{"compound": "Tl3Mg", "space_group": "P63/mmc", "system": "+3% uniaxial strain along [11-20]", "method": "PET-OMAD-S (machine-learned potential)", "ΔE vs. the undeformed cell [meV atom⁻¹]": 1.090, "tension-positive uniaxial stress [GPa]": 0.314}
{"compound": "La2NiVO6", "space_group": "P4/mmm", "method": "DFT (PBEsol)", "remark": "doubtful: it includes the strain energy of another functional's geometry", "formation energy [eV per atom]": -2.6}